{"formula": "GaAuLaCa", "sg": "F-43m", "xc": "r²SCAN", "average volume per atom [Å3/atom]": 26}
{"formula": "Sn3TeSe5", "sg": "R3", "xc": "LDA", "remark": "doubtful: it relaxed to a cell whose proportions differ from the given one's by over 8%", "average volume per atom [Å3/atom]": 25}
{"formula": "AuAg7Ca2P4", "sg": "Pm", "case": "-1.2% biaxial strain in the (001) plane", "xc": "r²SCAN", "DOS within ~0.4 eV of E_F [states/eV per atom]": 0.153, "energy relative to the unstrained structure [meV per atom]": 2.515, "direction-averaged in-plane stress σ_ip (positive for tension) [GPa]": -1.687}
{"formula": "Ba2FeTaO6", "sg": "P4/mmm", "xc": "MACE-MPA-0 (machine-learned potential)", "remark": "not the ground state; without LO-TO splitting", "top zone-centre optical mode [1/cm]": 652}
{"formula": "elemental nitrogen", "sg": "P63/mmc", "xc": "vdW-DF", "average volume per atom [Å3/atom]": 20}
{"formula": "AgZr3Hf3Sb2", "sg": "P-62m", "xc": "r²SCAN", "crystallographic density D_x [g/cm3]": 9.810, "average nearest-neighbor distance ⟨d_NN⟩ [Å]": 2.867, "unit-cell parameter a [Å]": 7.748, "cell length c [Å]": 3.778, "average nearest-neighbor distance at the 6-coordinate Ag site [Å]": 2.714}
{"formula": "Al2NiFe2B2", "sg": "Cmmm", "xc": "GGA-PBEsol", "magnetization M [Bohr magnetons per atom]": 0.3}
{"formula": "Mg6MnAs2", "sg": "P-62m", "case": "+1.5% uniaxial strain along [0001]", "xc": "TPSS", "average volume per atom [Å3/atom]": 20}
{"formula": "CrCs4GeBr12", "sg": "R-3m", "case": "+1.5% uniaxial strain along [0001]", "xc": "GGA-PBEsol", "average volume per atom [Å3/atom]": 33}
{"formula": "Ag6SeO6", "sg": "R-3", "case": "-2% biaxial strain in the (11-20) plane", "xc": "HSE", "average volume per atom [Å3/atom]": 14}
{"formula": "Nb11Ti", "sg": "Cmmm", "case": "-2% uniaxial strain along [100]", "xc": "GGA-PBEsol", "average volume per atom [Å3/atom]": 17}
{"formula": "AlNi2Mg2", "sg": "Immm", "xc": "PBEsol+DMFT", "largest paramagnetic-state d-shell local moment at long times [μB]": 0.017, "largest equal-time local magnetic moment of any d shell [μB]": 0.894, "m*/m_band": 1.123}